Computed values

When GeSi<sub>7</sub> (space group No. 38) (ε_[001] = +0.5%, uniaxial) is calculated with GFN1-xTB (tight binding) (remark: without LO-TO splitting), the highest zone-center phonon frequency is 441 cm⁻¹.

We ran PBE on Sr2HfPbO6 (space group P4/mmm) and found that its computed band gap is 0.6 eV.